Simulation summary

According to r²SCAN, Fe₂O₅Ti in #15 has a Néel temperature TN of 505 K, a mean-field transition temperature TMF of 781 K, a paramagnetic Curie temperature θp of -760 K, a spin-wave bandwidth of 89 meV, a maximum spin-wave velocity of 28 km/s and a lowest spin-wave speed c_min of 19 km/s.
At the r²SCAN level, AgAuZr in #11 shows a Néel temperature TN of 69 K.
According to r²SCAN+U+rVV10, Ti2VCl6 in C2/m has a Néel temperature TN of 54 K.
At the r²SCAN level, NbTiZr₂ in #123 (remark: The state that began with all its spins parallel has moments of quite other sizes, and lies 71 meV per spin above this order in r2SCAN, which is far less than in the model. So its spins don't follow the model, and none of these values can be relied on) shows a Néel temperature TN of 613 K, a paramagnetic Curie temperature θp of -317 K and a lowest spin-wave speed c_min of 35 km/s.
According to r²SCAN, Bi₂InNiO₆ in #7 has a Néel temperature TN of 65 K, a mean-field transition temperature TMF of 97 K, a paramagnetic Curie temperature θp of -63 K, a spin-wave bandwidth of 34 meV, a maximum spin-wave velocity of 15 km/s and a lowest spin-wave speed c_min of 4.6 km/s.
At the r²SCAN level, Ti4MnRh in P4/mmm shows a Néel temperature TN of 405 K.
At the r²SCAN level, AlFeZr₄ in #124 shows a Néel temperature TN of 291 K, a mean-field transition temperature TMF of 616 K, a paramagnetic Curie temperature θp of 556 K and a spin-wave bandwidth of 462 meV.
According to r²SCAN, ZrTi2AgN in P4/mmm has a Néel temperature TN of 121 K, a mean-field transition temperature TMF of 143 K, a paramagnetic Curie temperature θp of 46 K and a maximum spin-wave velocity of 36 km/s.
At the r²SCAN level, AsV in #63 shows a Néel temperature TN of 228 K, a paramagnetic Curie temperature θp of -47 K, a maximum spin-wave velocity of 44 km/s and a lowest spin-wave speed c_min of 30 km/s.
According to r²SCAN, wolframite-type FeVO4 in P2/c has a Néel temperature TN of 130 K, a mean-field transition temperature TMF of 161 K, a paramagnetic Curie temperature θp of -173 K, a spin-wave bandwidth of 23 meV, a maximum spin-wave velocity of 12 km/s and a lowest spin-wave speed c_min of 5.4 km/s. When FeVO4 (P-1) is measured, the Néel temperature is 22 K (Mössbauer).
According to r²SCAN, Co₂CuHf₂ in #71 has a Néel temperature TN of 145 K, a spin-wave bandwidth of 449 meV and a maximum spin-wave velocity of 21 km/s.
According to r²SCAN, Cr₄Mo₃ in #139 (remark: The state that began with all its spins parallel has lost its moments, and lies 162 meV per spin above this order in r2SCAN, which is far less than parallel spins do in the model. So its spins don't follow the model, and none of these values can be relied on; may be wrong, to judge by measurements) has a Néel temperature TN of 2070 K, a mean-field transition temperature TMF of 2650 K, a paramagnetic Curie temperature θp of -1630 K, a spin-wave bandwidth of 1300 meV and a maximum spin-wave velocity of 280 km/s.
According to r²SCAN, CsMnSb in #129 has a Néel temperature TN of 242 K and a maximum spin-wave velocity of 23 km/s.
According to r²SCAN, Cr₃GaN in #115 has a Néel temperature TN of 528 K, a mean-field transition temperature TMF of 1240 K, a spin-wave bandwidth of 330 meV and a maximum spin-wave velocity of 39 km/s.
According to r²SCAN, ScTi2Pd2In3 in Amm2 has a Néel temperature TN of 117 K.
At the r²SCAN+rVV10 level, CdGdRbSe₃ in #63 shows a Néel temperature TN of 2.3 K, a mean-field transition temperature TMF of 6.6 K, a spin-wave bandwidth of 0.48 meV and a maximum spin-wave velocity of 0.25 km/s.